DFT results

[ωB97M-V//ωB97X-D3(BJ)] gaseous RuBr2(CO)⁺, quartet, cation of: dibromo(carbonyl)ruthenium (remark: a ground state's spin is unsure): electronic energy difference E(doublet) − E(quartet) = 0.05 eV
[PBE0-D3(BJ)//ωB97X-D3(BJ)] gaseous RhCl3⁺, quartet, cation of: rhodium trichloride (remark: a ground state's spin is unsure): electronic energy difference E(doublet) − E(quartet) = 0.16 eV
[B2GP-PLYP-D3(BJ)//ωB97X-D3(BJ)] gaseous IrCp(OH2)⁻, quartet, in loosely held pieces, anion of: aqua(cyclopentadienyl)iridium: electronic energy difference E(doublet) − E(quartet) = 0.10 eV
[PBE0-D3(BJ)//ωB97X-D3(BJ)] gaseous NbO(OH)⁻, quartet, anion of: hydroxooxoniobium (remark: the doublet is spin-contaminated, so the true gap may differ much; a ground state's spin is unsure): electronic energy difference E(doublet) − E(quartet) = 0.21 eV
[ωB97M-V//ωB97X-D3(BJ)] gaseous RuMe2⁺, quartet, cation of: dimethylruthenium (remark: the doublet is spin-contaminated, so the true gap may differ much): electronic energy difference E(doublet) − E(quartet) = 0.37 eV
[ωB97M-V//ωB97X-D3(BJ)] gaseous WOCl, name: chlorooxotungsten (remark: the doublet is spin-contaminated, so the true gap may differ much): electronic energy difference E(doublet) − E(quartet) = 0.44 eV
[B2GP-PLYP-D3(BJ)//ωB97X-D3(BJ)] gaseous RuHF3⁻, quartet, anion of: trifluorohydridoruthenium: electronic energy difference E(doublet) − E(quartet) = 0.49 eV
[ωB97M-V//ωB97X-D3(BJ)] gaseous VO(OiPr)⁻, quartet, anion of: isopropoxooxovanadium (remark: the doublet is spin-contaminated, so the true gap may differ much): electronic energy difference E(doublet) − E(quartet) = 0.33 eV
[ωB97M-V//ωB97X-D3(BJ)] gaseous Mo(NtBu)(NMe2), name: (tert-butylimido)(dimethylamido)molybdenum (remark: the doublet is spin-contaminated, so the true gap may differ much): electronic energy difference E(doublet) − E(quartet) = 0.53 eV
[PBE0-D3(BJ)//ωB97X-D3(BJ)] gaseous NbH2, name: niobium dihydride (remark: the doublet is spin-contaminated, so the true gap may differ much): electronic energy difference E(doublet) − E(quartet) = 0.54 eV
[r²SCAN-D4//ωB97X-D3(BJ)] gaseous IrBr3⁺, quartet, cation of: iridium tribromide (remark: a ground state's spin is unsure): electronic energy difference E(doublet) − E(quartet) = 0.06 eV
[r²SCAN-D4//ωB97X-D3(BJ)] gaseous WOF, name: fluorooxotungsten (remark: the doublet is spin-contaminated, so the true gap may differ much): electronic energy difference E(doublet) − E(quartet) = 0.33 eV